When a surface Co atom (bonded to 9 Co, and to Al of the adsorbate; 0.2 Å below the adsorbate-free surface's top heavy atom) beside intact adsorbed AlCl3 on bare Co(0001) (coverage 1.19 per nm²) is calculated with RPBE ΔSCF on r2SCAN+rVV10 geometries (remark: its lab check passed, but had no case like this; its calibration, in a metal, may not carry over; at best metastable, as a reacted form is lower; about the mean of a spin-split line), the core-level Co 2p3/2 binding energy (from the Fermi level, calibrated to one measured line) is 778.20 eV.